{"compound": "4H-carborundum", "system": "Ti_Si–O_i center, 4H polytype, quasi-cubic silicon site, -1 charge state, spin-1/2, approximately Cs symmetry", "method": "r2SCAN on HSE06 geometries", "remark": "this charge is never the stable one; sensitive to the k-mesh", "N↑ − N↓ summed over all C atoms [electrons]": 0.20, "N↑ − N↓ summed over all O atoms [electrons]": 0.01, "N↑ − N↓ summed over all Si atoms [electrons]": 0.39, "N↑ − N↓ summed over all Ti atoms [electrons]": 0.41}
{"compound": "monoclinic HfO2", "space_group": "P21/c", "system": "C on O's site next to Ta on Hf's site, charge +2, spin 1/2, on the O site with 3 Hf at a mean 2.08 Å, about C1 symmetry", "method": "r2SCAN on HSE06 geometries", "N↑ − N↓ summed over all C atoms [electrons]": 0.68, "N↑ − N↓ summed over all Hf atoms [electrons]": 0.03, "N↑ − N↓ summed over all O atoms [electrons]": 0.25, "N↑ − N↓ summed over all Ta atoms [electrons]": 0.05}
{"compound": "hafnium zirconate (HfZrO4)", "space_group": "No. 7", "system": "C_O–C_O center, polar orthorhombic phase with Hf and Zr ordered in alternate (001) planes, defect charge -1, S = 1/2, on the O site having 2 Hf + 2 Zr neighbours at a mean 2.19 Å and the O site having 2 Hf + 2 Zr neighbours at a mean 2.19 Å, roughly C1 symmetry", "method": "r2SCAN on HSE06 geometries", "remark": "this charge is never the stable one", "N↑ − N↓ summed over all C atoms [electrons]": 0.60, "N↑ − N↓ summed over all Hf atoms [electrons]": 0.25, "N↑ − N↓ summed over all O atoms [electrons]": 0.14, "N↑ − N↓ summed over all Zr atoms [electrons]": 0.02}
{"compound": "diamond (carbon)", "system": "Hg_C center, defect charge -1, electron spin 1/2, point symmetry close to C_3v", "method": "r2SCAN on HSE06 geometries", "N↑ − N↓ summed over all C atoms [electrons]": 0.85, "N↑ − N↓ summed over all Hg atoms [electrons]": 0.15}